Simulation summary

* α-quartz silica, complex of a C substitutional on O and a B substitutional on Si, charge 0, spin 1/2, about C1 symmetry, nucleus: O with 2 Si at 1.61 to 1.63 Å, 2.93 Å from the atom with the most spin: PBEsol on HSE06 geometries a<sub>iso</sub>(¹⁷O) -11.3 MHz, A<sub>dip</sub>(¹⁷O) (A∥ = A<sub>iso</sub> + 2A_dip) -1.87 MHz, ¹⁷O quadrupolar coupling constant C<sub>Q</sub> -5.38 MHz, integrated spin magnetization in the atom's Voronoi volume 0.014 electrons
* monoclinic hafnium oxide, Cr substitutional on Hf, charge +1, spin 1/2, about C1 symmetry, nucleus: O with 1 Cr at 2.08 Å and 3 Hf at 2.17 to 2.44 Å, 2.08 Å from the atom with the most spin: HSE06 a<sub>iso</sub>(¹⁷O) 3.32 MHz, A<sub>dip</sub>(¹⁷O) (A∥ = A<sub>iso</sub> + 2A_dip) 5.39 MHz, ¹⁷O quadrupolar coupling constant C<sub>Q</sub> -3.62 MHz, η<sub>Q</sub> 0.07, integrated spin magnetization in the atom's Voronoi volume -0.011 electrons, integrated s spin density inside the atomic PAW sphere -0.001 electrons